Computed values

Task: estimate the GGA-PBEsol result for Sn_2 cluster on hydroxylated α-Al2O3(0001) with 15.3 bridging OH groups per nm² (lowest-energy structure found, unreacted with the surface) (remark: the same calculation in r2SCAN+rVV10 missed its lab check; the program warned about an electronic state).
Answer: cluster binding energy per atom with respect to atoms in vacuum (> 0 if bound) 2.17 eV

Task: estimate the HSE06 on r²SCAN+rVV10 geometries result for an unsupported 8-cation-layer (011) slab cleaved from ferroelectric o-HfO2 (Pca21) (c as polar axis, positive polar surface functionalized with NH2⁻ and negative one with H⁺, areal density 1 per 37 Å² each) (remark: not checked against measurements).
Answer: E_surf (mean of both faces, relative to the crystal and free NH3 at 0 K) 1.26 J m⁻², E_form from bulk monoclinic P21/c and free molecular NH3 at 0 K 438.4 meV per cation and relative energy of the parent bulk polymorph, referenced to bulk monoclinic P21/c 72.4 meV per cation

Q: What does r²SCAN give for a Si atom (bonded to 4 O at 1.61 to 1.65 Å; 5.5 Å into the amorphous SiO2 from the electrode's outer plane) in a stack of a-SiO2 between two TaN(001) contacts (4.0 extra O/nm²) (remark: one small model of the interface)?
A: The Bader partial charge q of silicon (ground state) is 3.36 e and the change in the atom's electron count on creating its core hole, for bands within about 1 eV of the Fermi level is 0.01.

Q: What does scalar-relativistic Hartree-Fock give for a neutral Tc atom interacting with a neutral Cd atom in vacuum (lowest state found, E(AB) − E(A) − E(B)) (remark: not checked against measurements)?
A: The interatomic potential energy U(r) at r = 1.4 Å is 47.98 eV, the interatomic potential energy U(r) at r = 1.5 Å is 34.01 eV, the interatomic potential energy U(r) at r = 1.6 Å is 23.94 eV, the interatomic potential energy U(r) at r = 1.8 Å is 11.68 eV, the interatomic potential energy U(r) at r = 2 Å is 5.835 eV and the interatomic potential energy U(r) at r = 2.2 Å is 3.011 eV.

Q: What does transition-state theory on r²SCAN+rVV10 give for MoCl5 adsorbed on amorphous SiO2 film surface with an areal OH density of 4.1/nm² (1.45 nm² surface unit cell, gas-phase pressure of 10 Pa) (remark: not checked against measurements; one patch of a glass that a learned potential made; the slab has a lower form)?
A: The log10 of the equilibrium fractional coverage by the intact molecule at 250 °C, ignoring reactions is -4.2.

Q: What does r²SCAN+rVV10 give for Gd-doped polar orthorhombic ZrO2 (Pca2₁) with Gd on 12.5% of cation sites and charge-compensating vacancies on 3.12% of O sites (film orientation (111), 0% biaxial strain, Zr28Gd4O62 simulation cell, one quasi-random structure) (remark: a more distorted form of the stress-free polar phase is lower)?
A: The average Born effective charge of Gd is 4.05 e, the average Born effective charge of Zr is 5.30 e and the average Born effective charge of O is -2.65 e.

Task: estimate the r²SCAN+rVV10 result for Cd-substituted perovskite SrTiO3 (1 Cd on Sr sites per 4 formula units) (stress-free, space group Cm, pseudocubic axes a ≤ b ≤ c) (remark: not checked against measurements; functionals disagree on how polar it is; the cell is polar, so this may be a frozen ferroelectric's response; omits the quantum motion that keeps real SrTiO3 non-polar; includes local shifts around the defects).
Answer: polarization estimated from nominal ionic charges 9.5 μC/cm²

Q: What does scalar-relativistic LDA give for an isolated pair of neutral Be and Cr atoms (lowest electronic state found, relative to the separate atoms) (remark: not checked against measurements)?
A: The interatomic potential energy U(r) at r = 0.07 Å is 12032.3 eV, the interatomic potential energy U(r) at r = 0.1 Å is 7088.0 eV, the interatomic potential energy U(r) at r = 0.125 Å is 4980.5 eV, the interatomic potential energy U(r) at r = 0.15 Å is 3675.8 eV, the interatomic potential energy U(r) at r = 0.2 Å is 2172.0 eV and the interatomic potential energy U(r) at r = 0.25 Å is 1362.0 eV.